Q: What does PBE give for a neutral Ga-on-Sb antisite (next to 3 Ga and 1 In) in In2GaSbAs2 [P3m1] (36-atom cell, from the pure elements)?
A: The formation energy is 1.1 eV.

Q: What does AM05 give for the (110) surface of zinc-blende BP [F-43m] (11.2 Å film)?
A: The electron affinity is 5.3 eV.

Task: estimate the PBE result for the AlScAs2(11-20) surface [R-3m] (5.7 Å film).
Answer: density of states within about 0.2 eV of the Fermi level 0.500 states/eV per atom

Q: What does optB88-vdW give for the (010) surface of Y4InN5 [Immm] (7.3 Å film)?
A: The ionization energy is 3.7 eV.

Q: What does PBE give for a thin film exposing the (010) face of AlGa2P3 (about 12 Å thick ({110} on the underlying cubic axes), with N for the outermost P)?
A: The ionization energy is 4.9 eV.

Task: estimate the r2SCAN+rVV10 result for VTiSi4 [P2/c].
Answer: density of states within about 0.4 eV of the Fermi level 0.358 states/eV per atom

Task: estimate the rev-vdW-DF2 result for MoSi3C4 [P3m1].
Answer: density of states within about 0.2 eV of the Fermi level 0.170 states/eV per atom

Q: What does LDA give for the (010) surface of Pb2TiSnO6 [Amm2] (12.0 Å film) (remark: doubtful: it includes the strain energy of another functional's geometry)?
A: The surface energy is 0.8 J/m².